Simulation summary

Ru(0001) surface with a 1/4 ML p(2×2) oxygen adlayer in hcp hollow sites, surface O atom (bonded to 3 Ru, and to Si of the adsorbate; 0.1 Å above the adsorbate-free surface's top heavy atom) beside intact adsorbed SiH2I2, surface concentration Γ = 0.99 nm⁻² by RPBE ΔSCF on r2SCAN+rVV10 geometries (remark: its lab check passed, but had no case like this; at best metastable, as a reacted form is lower) => O 1s core-electron binding energy (CEBE) from EF on a scale anchored to one measured line 530.83 eV
dried a-SiO₂ with strained, exposed Si atoms and 1.4 free OH groups per nm², O atom (in C3H5O2; bonded to C, and to Si of the surface) of reacted EtCOOH (split into C3H5O2 (on Si) and H (on O)), surface concentration Γ = 0.69 nm⁻² by HSE06 ΔSCF on r2SCAN+rVV10 geometries (remark: its lab check passed, but had no case like this; one small patch, and a learned potential made the glass; the surface is metastable, as it has a lower form; other products may be lower) => O 1s BE (vs. E_vac of the adsorbate-free surface, one-point calibration to experiment) 539.09 eV, O 1s relative binding energy (substrate line set to zero) 0.93 eV
W(110) with half a monolayer of O adsorbed at three-fold hollows in a (2×1) pattern, surface O atom (bonded to 3 W; level with the surface's top heavy atom; one of 8 alike) by RPBE ΔSCF on r2SCAN+rVV10 geometries (remark: its lab check passed, but had no case like this) => O 1s core-electron binding energy (CEBE) from EF on a scale anchored to one measured line 530.56 eV
clean a-InGaZnO₄ slab, surface O atom (bonded to Ga, and to Mo of the adsorbate; 0.3 Å above the adsorbate-free surface's top heavy atom) beside reacted MoO2Cl2 (split into ClMoO2 (on Ga and O) and Cl (on Zn)), surface concentration Γ = 0.86 nm⁻² by r2SCAN ΔSCF on r2SCAN+rVV10 geometries (remark: its lab check passed, but had no case like this; one small patch, and a learned potential made the glass; other products may be lower; less sure, as electrons probably drifted into a level that the hole pulls down) => O 1s BE (vs. E_vac of the adsorbate-free surface, one-point calibration to experiment) 537.95 eV, O 1s relative binding energy (substrate line set to zero) 1.91 eV, final-state (screening) contribution to the O 1s binding energy shift from the substrate line 0.03 eV
fluorinated wurtzite ZnO(10-10), with 11.9 F per nm², surface O atom (bonded to 3 Zn, and to Hf of the adsorbate; 1.7 Å below the adsorbate-free surface's top heavy atom) beside reacted HfCl4 (split into Cl3Hf (on F, O and Zn) and Cl (on Zn)), surface concentration Γ = 0.75 nm⁻² by HSE06 ΔSCF on r2SCAN+rVV10 geometries (remark: its lab check passed, but had no case like this; the surface is metastable, as it has a lower form; other products may be lower) => O 1s BE (vs. E_vac of the adsorbate-free surface, one-point calibration to experiment) 537.61 eV, O 1s relative binding energy (substrate line set to zero) 0.36 eV
hydroxylated monoclinic HfO2(-111), with 2.3 terminal OH and 2.3 bridging OH per nm², O atom (bonded to C, and to Hf of the surface; one of 2 alike) of intact adsorbed tricarbonyl(1,3-cyclohexadiene)ruthenium, coverage 0.76 per nm² by r2SCAN ΔSCF on r2SCAN+rVV10 geometries (remark: its lab check passed, but had no case like this) => O 1s BE (vs. E_vac of the adsorbate-free surface, one-point calibration to experiment) 539.03 eV, O 1s relative binding energy (substrate line set to zero) 3.82 eV, O 1s XPS shift due to initial-state effects, measured from the substrate's own peak 3.17 eV, final-state (screening) contribution to the O 1s binding energy shift from the substrate line 0.65 eV
Mo(110) with half a monolayer of O adsorbed at three-fold hollows in a (2×1) pattern, surface O atom (bonded to 3 Mo, and to Si of the adsorbate; 0.1 Å above the adsorbate-free surface's top heavy atom) beside intact adsorbed SiF4, surface concentration Γ = 0.89 nm⁻² by r2SCAN ΔSCF on r2SCAN+rVV10 geometries (remark: its lab check passed, but had no case like this; partly dissociated, with a bond stretched by over 18%; at best metastable, as a reacted form is lower) => O 1s core-electron binding energy (CEBE) from EF on a scale anchored to one measured line 531.50 eV
hydroxylated MgO(111) (13.1 bridging OH/nm²), surface O atom (bonded to 3 Mg, and to Hf of the adsorbate; 0.1 Å above the adsorbate-free surface's top heavy atom) beside the adsorbed product of the step O-H* + HfCl4 → O-HfCl3* + HCl, surface concentration Γ = 1.09 nm⁻² by r2SCAN ΔSCF on r2SCAN+rVV10 geometries (remark: its lab check passed, but had no case like this; the product may have lower forms) => O 1s BE (vs. E_vac of the adsorbate-free surface, one-point calibration to experiment) 532.57 eV, O 1s relative binding energy (substrate line set to zero) 0.34 eV, O 1s XPS shift due to initial-state effects, measured from the substrate's own peak 0.69 eV, final-state (screening) contribution to the O 1s binding energy shift from the substrate line -0.35 eV
H-terminated Si(100)-(2×1) (one H per dimer atom), O atom (in C2H5O; bonded to C, and to Si of the surface) of reacted MeCHO (turned into C2H5O (with H from the slab, on Si)), surface concentration Γ = 0.85 nm⁻² by PBEsol ΔSCF on r2SCAN+rVV10 geometries (remark: other products may be lower) => O 1s BE (vs. E_vac of the adsorbate-free surface, one-point calibration to experiment) 536.29 eV
hydroxylated α-Al2O3(0001), with 15.3 bridging OH per nm², surface O atom (bonded to H and 2 Al, and to Zr of the adsorbate; donating 2 H bonds to O; level with the adsorbate-free surface's top heavy atom; one of 3 alike) beside intact adsorbed ZrBr4, coverage 0.73 per nm² by HSE06 ΔSCF on r2SCAN+rVV10 geometries (remark: its lab check passed, but had no case like this) => O 1s BE (vs. E_vac of the adsorbate-free surface, one-point calibration to experiment) 536.03 eV, O 1s relative binding energy (substrate line set to zero) 1.87 eV
Ir(111)-(2×2) with 0.25 ML of O in fcc sites, O atom (in OH; bonded to H, and to Ir of the surface) of reacted acetic acid (split into C2H3O (on Ir and O) and OH (on Ir)), surface concentration Γ = 0.98 nm⁻² by RPBE ΔSCF on r2SCAN+rVV10 geometries (remark: other products may be lower) => O 1s core-electron binding energy (CEBE) from EF on a scale anchored to one measured line 529.64 eV
bare (-111) surface of monoclinic ZrO₂, surface O atom (bonded to 2 Zr, and to C of the adsorbate; 0.1 Å above the adsorbate-free surface's top heavy atom) beside intact adsorbed Mo(CO)6, surface concentration Γ = 0.75 nm⁻² by r2SCAN ΔSCF on r2SCAN+rVV10 geometries (remark: its lab check passed, but had no case like this) => O 1s BE (vs. E_vac of the adsorbate-free surface, one-point calibration to experiment) 536.44 eV, O 1s relative binding energy (substrate line set to zero) 1.29 eV, O 1s XPS shift due to initial-state effects, measured from the substrate's own peak 0.70 eV, final-state (screening) contribution to the O 1s binding energy shift from the substrate line 0.59 eV